Simulation summary

amorphous In-Ga oxide (In:Ga = 1:5), Ga atom (bonded to 5 O; to 4 O without the defect; 2.77 Å from the defect) at interstitial H (charge -1; as a hydroxyl; nearest metals Ga at 2.4 Å, Ga at 2.7 Å, In at 2.7 Å, Ga at 2.8 Å and In at 3.2 Å) by HSE06 on r2SCAN geometries (remark: such values missed their lab check; a learned potential made the glass; it may ionize in a larger cell; metals trap two of the electrons, and in HSE06 such forms are almost never as stable as charge +1) -> C_Q(⁷¹Ga) -22.1 MHz
a-InGaZnO4, Ga atom (with a share of the trapped electrons; neighbours O at 1.84, 1.91 and 1.91 Å; nearest metal In at 2.64 Å; 1.71 Å from the defect) at an O vacancy with one H 2.2 Å away (charge -1; as H on metal; the missing O was bonded to 1 In, 1 Ga and 1 Zn; the metals nearest to the vacant site are In at 1.6 Å, Ga at 1.7 Å, Zn at 2.5 Å, Zn at 2.7 Å and Ga at 3.7 Å) by LAK on r2SCAN geometries (remark: such values missed their lab check; a learned potential made the glass; metals trap two of the electrons, and in HSE06 such forms are almost never as stable as charge +1) -> C_Q(⁷¹Ga) -14.2 MHz, quadrupole asymmetry parameter η 0.62
a-Ga2O3, Ga atom (bonded to 4 O; 3.85 Å from the defect) at interstitial H (charge +1; as a hydroxyl; nearest metals Ga at 2.4 Å, Ga at 2.4 Å, Ga at 2.8 Å, Ga at 3.0 Å and Ga at 3.3 Å) by HSE06 on r2SCAN geometries (remark: such values missed their lab check; a learned potential made the glass) -> C_Q(⁷¹Ga) -9.2 MHz
amorphous Ga-Zn-O with Ga:Zn = 5:1, Ga atom (bonded to 5 O; to 4 O without the defect; 3.45 Å from the defect) at interstitial H (charge -1; as H on metal; nearest metals Zn at 1.6 Å, Ga at 1.8 Å, Ga at 2.7 Å, Ga at 2.8 Å and Ga at 2.8 Å) by LAK on r2SCAN geometries (remark: such values missed their lab check; a learned potential made the glass; usually not the lowest form at this charge) -> C_Q(⁷¹Ga) -7.7 MHz
non-crystalline In–Ga–Zn oxide with [In]:[Ga]:[Zn] = 1:4:1, Ga atom (bonded to 5 O at 1.85 to 2.17 Å), defect-free, quenched sample 6 by LAK on r2SCAN geometries (remark: such values missed their lab check; a learned potential made the glass) -> C_Q(⁷¹Ga) -30.8 MHz
non-crystalline In–Ga–Zn oxide with [In]:[Ga]:[Zn] = 1:3:2, Ga atom (bonded to 4 O at 1.79 to 1.86 Å), defect-free, quenched sample 8 by r2SCAN with semicore states (remark: such values missed their lab check; a learned potential made the glass) -> C_Q(⁷¹Ga) -15.6 MHz
amorphous Ga-Zn-O with Ga:Zn = 2:1, Ga atom (bonded to 4 O; 2.98 Å from the defect) at interstitial H (charge +1; as a hydroxyl; nearest metals Ga at 2.3 Å, Zn at 2.6 Å, Zn at 2.6 Å, Ga at 3.0 Å and Zn at 3.3 Å) by LAK on r2SCAN geometries (remark: such values missed their lab check; a learned potential made the glass) -> C_Q(⁷¹Ga) 13.3 MHz
non-crystalline In–Ga–Zn oxide with [In]:[Ga]:[Zn] = 2:3:1, Ga atom (bonded to 5 O; 3.65 Å from the defect) at an O vacancy holding two H (charge 0; as two H on metals; the missing O was bonded to 1 In, 2 Ga and 1 Zn; nearest metals Ga at 2.0 Å, Ga at 2.2 Å, In at 2.3 Å, Zn at 2.8 Å and Ga at 3.4 Å) by LAK on r2SCAN geometries (remark: such values missed their lab check; a learned potential made the glass) -> C_Q(⁷¹Ga) 9.9 MHz
amorphous In-Ga-O with In:Ga = 1:1, Ga atom (bonded to 5 O at 1.87 to 2.11 Å), defect-free, quenched sample 7 by r2SCAN with semicore states (remark: such values missed their lab check; a learned potential made the glass) -> C_Q(⁷¹Ga) -30.0 MHz
non-crystalline In–Ga–Zn oxide with [In]:[Ga]:[Zn] = 1:2:1, Ga atom (bonded to 5 O; 3.93 Å from the defect) at an O vacancy holding two H (charge 0; as two H on metals; the missing O was bonded to 2 Ga and 1 Zn; nearest metals Zn at 1.7 Å, Ga at 1.9 Å, Ga at 2.1 Å, Ga at 3.1 Å and Zn at 3.3 Å) by LAK on r2SCAN geometries (remark: such values missed their lab check; a learned potential made the glass) -> C_Q(⁷¹Ga) 10.6 MHz
amorphous Ga-Zn-O with Ga:Zn = 1:1, Ga atom (bonded to 4 O; 3.04 Å from the defect) at an O vacancy with one H 2.8 Å away (charge -1; as H on metal; the missing O was bonded to 2 Ga and 1 Zn; the metals nearest to the vacant site are Ga at 1.5 Å, Zn at 1.9 Å, Ga at 2.1 Å, Zn at 3.3 Å and Ga at 3.4 Å) by HSE06 on r2SCAN geometries (remark: such values missed their lab check; a learned potential made the glass; metals trap two of the electrons) -> C_Q(⁷¹Ga) 23.4 MHz
amorphous In-Ga oxide (In:Ga = 2:1), Ga atom (bonded to 5 O at 1.84 to 2.16 Å), defect-free, quenched sample 3 by LAK on r2SCAN geometries (remark: such values missed their lab check; a learned potential made the glass) -> C_Q(⁷¹Ga) -26.7 MHz